First-principles data

Within r2SCAN+rVV10, H-covered Ni(110) at a coverage of 5.9 H atoms/nm², starting from the clean surface (0.68 nm² cell) (remark: from a provisional projection; its electronic state is in doubt) is found to have a mean ICOHP of the intact back bonds to Ni before the modification (surface Ni bonded to 1 H of the added atoms) of -1.05 eV and a mean ICOHP of the intact back bonds to Ni after the modification (surface Ni bonded to 1 H of the added atoms) of -0.98 eV.

Within r2SCAN+rVV10, perovskite CaTiO3 ((001) film at -1% biaxial strain, space group Pm) (remark: not checked against measurements) is found to have a strain energy relative to the stress-free cell of 12.2 meV per formula unit and a mean in-plane stress (positive if tensile) of -3.7 GPa.